Computed values

Compound	Case	Theory	Remark	Result
monoclinic (P21/c) ZrO2 with Ti on 12.5% of the cation sites	clamped to the polar phase's (001) plane at -2% biaxial strain, in its own lowest orientation, one quasi-random Zr28Ti4O64 cell	HSE06 on r²SCAN+rVV10 geometries	not checked against measurements	calculated band gap (counting any defect levels) 4.7 eV
wurtzite SiC, 180° domain wall, (21-30) wall plane	an IDB* with a kink every 2½ cells, whose step moves those kinks, at -4% biaxial strain across the polar axis	r²SCAN+rVV10	not checked against measurements; small changes of the gap are unreliable	calculated band gap (of a single domain, on the supercell's k-mesh) 2.1 eV; calculated band gap (with the walls, on the supercell's k-mesh) 2.3 eV; valence band edge relative to the single-domain value -0.05 eV; change in conduction band minimum from the single-domain value 0.13 eV
Pca2₁ ZrO2 with an uncompensated oxygen-vacancy concentration of 1.56% of the O sublattice	(111) film at -2% biaxial strain, Zr32O63 cell	r²SCAN+rVV10	not checked against measurements	calculated band gap (counting any defect levels) 1.8 eV
rock-salt GaN doped with 8.33 at.% Sc (cation basis)	stress-free, one quasi-random Ga44Sc4N48 cell	HSE06 on r²SCAN+rVV10 geometries	this method missed its lab check	calculated band gap (counting any defect levels) 2.0 eV